DFT results

| compound | symmetry | system | method | remark | maximum zone-center phonon frequency (no LO-TO splitting) [cm⁻¹] |
|---|---|---|---|---|---|
| AlAuHf | #194 | on the lattice of NbAuAl | r²SCAN | without LO-TO splitting | 344 |